Computed values

At the r²SCAN level, interstitial H in amorphous In-Si-Zn-O with an In:Si:Zn atomic ratio of 3:1:2 (145-atom sample no. 6, Fermi level at the conduction band minimum, against ½H2) (remark: a learned potential made the glass; the activation energy is too high, to judge by measurements on In-Ga-Zn oxides) shows an E_form,min + E_mig (long-range), charge +1 of 0.11 eV.